Calculated properties

Crystal; Case; Method; Remark; Result
the reaction CHNCH* → CHNC* + H* on Ir(111); -; rev-vdW-DF2; this method missed its lab check; E_a from the adsorbed reactant 0.66 eV
loss of one H atom from adsorbed HCN to the surface, forming CN* and H*, on Si-terminated MoSi₂(112) in the tetragonal phase; -; RPBE//rev-vdW-DF2; the surface itself rearranges; E_a from the adsorbed reactant 1.24 eV
reaction CH₂C(CH₂)C(CH₂)CH₂* → CH₂C(CH)C(CH₂)CH₂* + H* on Ru/Si-terminated CsCl-type RuSi(110); -; rev-vdW-DF2; this method missed its lab check; E_a from the adsorbed reactant 0.95 eV
NH₂NH(a) → NHNH(a) + H(a) on the Ni(111) facet; -; RPBE//rev-vdW-DF2; -; E_a from the adsorbed reactant 1.36 eV
reaction acac* → CH3C(CH)O* + CH3CO* on Si-terminated CoSi2(111); acac: acetylacetonate; RPBE//rev-vdW-DF2; -; E_a from the adsorbed reactant 0.85 eV
reaction CH3CH2CH* → CH3CH2C* + H* on Si-terminated ZrSi2(021) (axes c < a < b); -; rev-vdW-DF2; this method missed its lab check; E_a from the adsorbed reactant 0.71 eV
reaction MoCpN* → Mo(Cp)* + N* on Mo/N-terminated β-Mo2N(001); -; optB88-vdW//rev-vdW-DF2; the same calculation in rev-vdW-DF2 missed its lab check; E_a from the adsorbed reactant 0.53 eV
the reaction Ru(C6H6)* → Ru(cyclo[CCHCHCHCHCH])* + H* on Ru(0001); -; r²SCAN+rVV10//rev-vdW-DF2; the same calculation in rev-vdW-DF2 missed its lab check; E_a from the adsorbed reactant 1.17 eV
SiHCl₃(a) → SiCl₃(a) + H(a) on the Mo(110) facet; -; r²SCAN+rVV10//rev-vdW-DF2; "the same calculation in rev-vdW-DF2 missed its lab check; it probably has a faster way to split; the saddle is mainly another motion than the bond's breaking"; "E_a from the adsorbed reactant 0.18 eV; E_TS − E(gas-phase reactant) -0.57 eV"
Al(CH₂CHCH₂)(C₂H₅)* → Al(CH₂CHCH₂)* + C₂H₅* on Al/Rh-terminated RhAl(110); -; rev-vdW-DF2; "this method missed its lab check; a bond is so stretched that an adsorbate may be little more than its pieces; the path may not begin at the reactant's pose"; E_a from the adsorbed reactant 0.98 eV
*CH₃N(CH₂)CH₃ → *CH₃N(CH₂)CH₂ + *H on RuAl(100) (Al-terminated); -; rev-vdW-DF2; this method missed its lab check; E_a from the adsorbed reactant 1.36 eV
the reaction Al(N(CH3)2)3F* → Al(N(CH3)2)2F* + N(CH3)2* on Al/Ir-terminated IrAl(110); -; RPBE//rev-vdW-DF2; -; E_a from the adsorbed reactant 0.26 eV
decomposition of adsorbed CCCC to adsorbed CCC and adsorbed atomic carbon on Si-terminated NbSi₂(101̄2); -; r²SCAN+rVV10//rev-vdW-DF2; "the same calculation in rev-vdW-DF2 missed its lab check; the surface itself rearranges"; E_a from the adsorbed reactant 1.63 eV
WO₂(a) → WO(a) + O(a) on the W(110) facet; -; r²SCAN+rVV10//rev-vdW-DF2; the same calculation in rev-vdW-DF2 missed its lab check; "E_a from the adsorbed reactant 0.86 eV; E_TS − E(gas-phase reactant) -6.06 eV"
CHCCH* dissociation to CHCC* + H* over ε-TaN(101̄1) with N termination; -; rev-vdW-DF2; this method missed its lab check; E_a from the adsorbed reactant 0.91 eV
reaction Al(CH₃)₃Br* → Al(CH₃)₂Br* + CH₃* on Al-terminated γ-TiAl(110); -; RPBE//rev-vdW-DF2; -; E_a from the adsorbed reactant 0.96 eV